[hybrid DFT (HSE06)] wurtzite ZnO co-doped with Li (4.17% of cation sites) and Y (4.17% of cation sites), zero external stress, random alloy modelled by one Zn44Li2Y2O48 SQS (remark: not checked against measurements): static permittivity perpendicular to c (at fixed strain) = 8.26, static permittivity along c (at fixed strain) = 9.71